{"formula": "hydroxylated m-ZrO2(-111), bridging OH coverage 4.5 nm⁻²", "case": "reaction [C4H10O3P]H* + Hf(NMe2)4 → [C4H10O3P]Hf(NMe2)3* + HNMe2 (Hf(NMe2)4 = tetrakis(dimethylamido)hafnium) at a full inhibitor layer of butylphosphonic acid (bound by BuPO3H2 + OH* → PC4H10O3* + H2O; 4.5 per nm²), 1.33 nm² periodic slab, gas held at 10 Pa", "xc": "transition-state theory on rev-vdW-DF2//r2SCAN+rVV10", "remark": "not checked against measurements; a product has no bond to the surface, and might desorb; an unconfirmed saddle; other bonds change too; the reference layer relaxed to a lower form; with estimated vibrations", "decadic logarithm of the reverse reaction rate constant, k in s⁻¹, at 250 °C": 1.0}
{"formula": "4H-carborundum", "case": "complex of a chlorine substitutional on carbon and a hydrogen interstitial, 4H polytype, charge +1, spin 1/2, on the quasi-cubic site of C, about C1 symmetry, nucleus: Si with 4 C at 1.89 to 1.90 Å and 1 Si at 2.61 Å, 2.61 Å from the atom with the most spin", "xc": "HSE", "remark": "the isotropic part lacks core polarization", "smallest-magnitude principal value of the ²⁹Si hyperfine tensor [MHz]": -24.6, "²⁹Si hyperfine parameter A2 (principal values ordered by magnitude) [MHz]": -24.8, "largest-magnitude principal component of A(²⁹Si) [MHz]": -31.2}